Q: What does PBEsol give for CrWTiHf$_{2}$N$_{5}$ (Imm2) (remark: doubtful: the cell and its end members may not have kept one structure)?
A: The energy of mixing from Cr2TiHf2N5 and W2TiHf2N5 in the Imm2 structure is -2.080 meV/atom.